Calculated properties

formula	space group	case	theory	remark	result
α-Al₂O₃	#167	Hf_Al-V_Al associate, charge -3, spin 1/2, about C1 symmetry, nucleus: Al with 6 O at 1.83 to 1.99 Å, 2.92 Å from the atom with the most spin	hybrid DFT (HSE06)	the isotropic part lacks core polarization	isotropic ²⁷Al hyperfine coupling a 18.4 MHz; axial ²⁷Al hyperfine coupling b (A∥ = a + 2b) 0.55 MHz
amorphous Ga-Zn-O with Ga:Zn = 1:2	-	O atom (bonded to 1 Ga and 3 Zn at 1.88 to 2.04 Å), defect-free, quenched sample 6	LAK on r²SCAN geometries	such values missed their lab check; a learned potential made the glass	quadrupole coupling C_Q of ¹⁷O -2.68 MHz
V_O defect in the interface region of Si₂N₂O on Si(001)	-	2.3 Å into the amorphous Si2N2O from interface 1, at a site bonded to 2 Si, Fermi level at the VBM of Si, against O2 molecules	DFT (r2SCAN)	one site in one model; not checked against measurements	formation energy (charge 0) 5.41 eV
a-In–Ga–Zn–O with cation ratio In:Ga:Zn = 5:1:6	-	O atom (bonded to 3 In and 1 Zn at 2.12 to 2.20 Å), defect-free, quenched sample 5	LAK on r²SCAN geometries	such values missed their lab check; a learned potential made the glass	quadrupole coupling C_Q of ¹⁷O 3.88 MHz
hexagonal La₂O₃	#164	F_O-Ge_La associate, charge +1, spin 1/2, on the O site with 6 La at a mean 2.73 Å, about Cs symmetry, nucleus: O with 1 Ge at 1.93 Å and 3 La at 2.50 to 2.58 Å, 1.93 Å from the atom with the most spin, mean of 2 alike	r²SCAN on HSE06 geometries	this charge is never the stable one	quadrupole coupling eQVzz/h of ¹⁷O -4.55 MHz; net spin on the atom (in its Voronoi cell) 0.140 electrons
a-In–Ga–Zn–O with cation ratio In:Ga:Zn = 2:3:1	-	O atom (bonded to 2 In, 1 Ga and 1 Zn at 1.86 to 2.45 Å), defect-free, quenched sample 8	r²SCAN with semicore states	such values missed their lab check; a learned potential made the glass	quadrupole coupling C_Q of ¹⁷O -1.20 MHz
(101̄0)-oriented AlN whose outermost Al atoms each carry one OH and whose outermost N atoms each carry one H	-	Al atom (bonded to 2 C and Cl, and to O of the surface) of intact adsorbed AlMe2Cl, coverage 1.08 per nm²	r²SCAN+rVV10	the surface is metastable, as it has a lower form	shortest bond length Al-C 1.95 Å; longest bond length Al-C 1.96 Å; bond length Al-Cl 2.22 Å; bond length Al-O (to the surface) 1.87 Å; height above the adsorbate-free surface's top heavy atom 1.8 Å
isolated slab with 6 metal-atom layers built from bulk P21/c HfO₂ in the (1̄11) orientation	-	2×1 cell, bare, doped with 2 Y for Hf and 1 O vacancy per 87 Å² cell, dopants in the second cation layer	r²SCAN+rVV10	not checked against measurements; includes a move of the O vacancy to the surface	mean effective coordination number of Y 6.65; mean bond length of Y 2.264 Å; mean Bader charge of Y 2.24 e; shortest distance from Y to Y 3.84 Å; shortest distance from Y to O vacancy 4.82 Å; mean change in the bond vectors far from the dopants 0.02 Å
amorphous In-Ga oxide (In:Ga = 1:2)	-	O atom (neighbours Ga at 1.84 Å (which has 4 O), Ga at 1.90 Å (4 O), Ga at 1.93 Å (4 O); 3.87 Å from the defect) at an O vacancy (charge +2; the missing O was bonded to 2 In and 1 Ga; nearest metals Ga at 2.2 Å, In at 2.5 Å, Ga at 2.5 Å, In at 2.9 Å and In at 3.5 Å), 1 eV broadening, energy scale calibrated to ZnO's measured peak	r²SCAN with a full core hole	such values missed their lab check; a learned potential made the glass	onset of the O K-edge absorption (where the cross-section reaches 0.25 Mb) 533.04 eV; centroid of the O K-edge absorption (over 528 to 548 eV) 538.80 eV; peak energy of the O K-edge absorption (1st of 2 peaks) 534.7 eV; peak energy of the O K-edge absorption (2nd of 2 peaks) 537.6 eV
C2/m β-Ga₂O₃ as a free-standing (010) film of 10 cation layers	-	indexed on a 12.2 × 3.0 × 5.8 Å cell, with 2 H2O taken up on each face per 69 Å² cell	r²SCAN+rVV10	not checked against measurements; sensitive to the arrangement of H	spacing between cation layers 1 and 2 (counted from the face with the higher vacuum level) 1.636 Å; spacing between cation layers 2 and 3 (counted from the face with the higher vacuum level) 1.471 Å; spacing between cation layers 3 and 4 (counted from the face with the higher vacuum level) 1.552 Å; spacing between cation layers 4 and 5 (counted from the face with the higher vacuum level) 1.508 Å; spacing between cation layers 5 and 6 (counted from the face with the higher vacuum level) 1.520 Å; spacing between cation layers 6 and 7 (counted from the face with the higher vacuum level) 1.534 Å
zinc-blende GaAs	F-43m	interstitial Ti, charge +2, spin 1, about C3v symmetry, nucleus: As with 4 Ga at 2.38 to 2.47 Å, 5.05 Å from the atom with the most spin, mean of 3 alike	r²SCAN on HSE06 geometries	the isotropic part lacks core polarization; in a test radical the isotropic part was over 25% off the all-electron value	isotropic ⁷⁵As hyperfine coupling a 11.4 MHz; axial ⁷⁵As hyperfine coupling b (A∥ = a + 2b) -0.47 MHz
O vacancy with 2 N in place of 2 O beside it near the interface of amorphous SiO2 on β-Ga2O3(-201)	-	1.0 Å into the β-Ga2O3 from interface 1	hybrid DFT (HSE06)	one site in one model; a metastable level; the defect moves or rebonds away from this site; includes a wider rearrangement of the stack; this method missed its lab check	transition level above valence band of β-Ga2O3 (+2/+1) 1.78 eV
HfO₄Zr	#7	W_Hf-Hᵢ associate, net spin 1 μB at charge +2 and 2 μB at charge +1, in a metastable form at charge +2	DFT (r2SCAN)	the pair isn't bound at some charges; such values missed their lab check	relaxation energy (charge +2, from the geometry of charge +1) 0.82 eV; Huang Rhys factor (charge +2, from the geometry of charge +1) 13; effective phonon energy (charge +2, along the +2/+1 configuration coordinate) 53 meV; relaxation energy (charge +1, from the geometry of charge +2) 0.80 eV; Huang Rhys factor (charge +1, from the geometry of charge +2) 14; effective phonon energy (charge +1, along the +2/+1 configuration coordinate) 51 meV
Ir(111)/Pca2_1-Hf₀.₅Zr₀.₅O₂(111)/Ir(111) junction in short circuit	-	6 cation planes thick, ordered alloy, fcc Ir strained to fit the film, abrupt single-domain model, polarization counted from cubic fluorite, with 1/2 N added for each outermost cation at its top interface	TASK on r²SCAN+rVV10 geometries	not checked against measurements	difference between the polarities in the two interfaces' mean electron barrier (polarized up minus down) -0.39 eV
MFM capacitor at 0 V (ferroelectric: tetragonal P4mm BaTiO₃ (001), both electrodes: Pt (001))	-	17 cation planes thick, ending in BaO, fcc Pt strained to fit the film, abrupt single-domain model, with Sr in place of all the outermost cations at its top interface, at the bottom electrode	r²SCAN+rVV10	this method missed its lab check; includes any change in the interface's bonding	change in the electron barrier on polarization switching (pointing away from the electrode minus toward it) -0.48 eV; effective screening length -0.060 Å
aqueous [Cu(NH3)5(H2O)]³⁺	-	octahedral, triplet	B3LYP-D4/C-PCM with no outer waters	-	highest harmonic wavenumber 3795 cm-1